First-principles data

MgPdCu in No. 99 was studied in DFT (r2SCAN), where its formation energy from the elements equals -0.5 eV/atom.
Y3Rh2Ge in No. 71 was studied in DFT (r2SCAN), where its formation energy from the elements equals -0.8 eV/atom.
Within DFT (r2SCAN), MoCo in No. 11 is found to have a formation energy from the elements of 0.1 eV/atom.
MgAuInSe2 in No. 49 was studied in r²SCAN+rVV10, where its formation energy from the elements equals -0.6 eV/atom.
HfCu2 in Cmme (no spin) was studied in DFT (r2SCAN), where its formation energy from the elements equals -0.1 eV/atom.
ScIn3O6 in No. 54 was studied in DFT (r2SCAN), where its formation energy from the elements equals -2.3 eV/atom.
GaTiN2 in No. 156 was studied in DFT (r2SCAN), where its formation energy from the elements equals -0.9 eV/atom.
KTcO(AsO4) in No. 33 was studied in DFT (r2SCAN), where its formation energy from the elements equals -1.7 eV/atom.